Simulation summary

[Ir(NH₃)₅(H₂O)]⁴⁺(aq), octahedral structure, 2S + 1 = 2
functional: ωB97M-V/SMD//B3LYP-D4 with no outer waters
intrinsic atomic orbital charge on Ir: 1.63 e
mean intrinsic atomic orbital charge per ammonia ligand: 0.40 e
intrinsic atomic orbital charge on the water ligand: 0.36 e
intrinsic atomic orbital charge on the most positive H: 0.486 e
spin population on Ir: 0.92

aqueous [Ir(NH3)2(H2O)4]³⁺, octahedral, singlet
functional: ωB97M-V/SMD//B3LYP-D4 with no outer waters
intrinsic atomic orbital charge on Ir: 1.30 e
mean intrinsic atomic orbital charge per ammonia ligand: 0.37 e
mean intrinsic atomic orbital charge per water ligand: 0.24 e
intrinsic atomic orbital charge on the most positive H: 0.457 e

[Ir(OH)₃(H₂O)₃](aq), oct., spin mult. 1
functional: ωB97M-V/SMD//B3LYP-D4 with no outer waters
intrinsic atomic orbital charge on Ir: 1.30 e
mean intrinsic atomic orbital charge per hydroxide ligand: -0.60 e
mean intrinsic atomic orbital charge per water ligand: 0.17 e
intrinsic atomic orbital charge on the most positive H: 0.437 e

[IrCl₂(H₂O)₄]2+ cation in aqueous media, octahedral structure, 2S + 1 = 2
functional: ωB97M-V/SMD//B3LYP-D4 with no outer waters
intrinsic atomic orbital charge on Ir: 1.50 e
mean intrinsic atomic orbital charge per Cl ligand: -0.32 e
mean intrinsic atomic orbital charge per water ligand: 0.28 e
intrinsic atomic orbital charge on the most positive H: 0.468 e
spin population on Ir: 0.71